With DFT (PBE), we obtain for SnGe4C (P3m1) a lowest optical phonon at the zone centre (negative if imaginary) of 43.46 cm⁻¹. With DFT (PBE), we obtain for hafnium silicate (Cmmm) (biaxially strained by +1.2% in the (001) plane) a lowest optical phonon at the zone centre (negative if imaginary) of 162.1 cm⁻¹.